Calculated properties

r²SCAN gives TiGaSi in Cmcm, No. 63 an a of 3.646 Å, a cell parameter along the b axis of 13.59 Å, a cell parameter along the c axis of 3.619 Å, a crystallographic density Dx of 5.396 g cm⁻³, a mean nearest-neighbour distance of 2.546 Å and a shortest Ga–neighbor distance in the first coordination shell of 2.570 Å.